First-principles data

amorphous InGaZnO4, O atom (bonded to 2 In and 1 Ga; to 2 In, 1 Ga and 1 Zn without the defect; 3.62 Å from the defect) at interstitial H (charge +1; as a hydroxyl; nearest metals Ga at 2.4 Å, In at 2.6 Å, Ga at 2.8 Å, Ga at 2.9 Å and Zn at 3.0 Å) | LAK on r²SCAN geometries (remark: such values missed their lab check; a learned potential made the glass; includes a lasting rearrangement of the glass) | ¹⁷O quadrupole coupling constant (C_Q) 4.47 MHz